DFT results

compound & symmetry & functional & remark & maximum zone-center phonon frequency (no LO-TO splitting) [1/cm] \\
\hline
CaMnRhP2 & I-4m2 & r²SCAN & without LO-TO splitting & 391 \\
CsRb2Bi & Fm-3m & SG4 & without LO-TO splitting & 71 \\
Al$_{4}$NAs$_{2}$P & I-4, No. 82 & HSE06 & without LO-TO splitting & 592 \\
Al$_{2}$AgB$_{6}$ & P6/mmm, No. 191 & PET-OMat-S (machine-learned potential) & without LO-TO splitting & 909 \\